Calculated properties

At the r2SCAN meta-GGA level, the (101) surface of Fe3Pt2 in I4/mmm, no. 139 shows an E_surf of 2.30 J/m².
According to r2SCAN meta-GGA, the (021) surface of Hf2Ni3Ga5 in Cmc21, no. 36 (ISPIN = 1) has an E_surf of 1.76 J/m².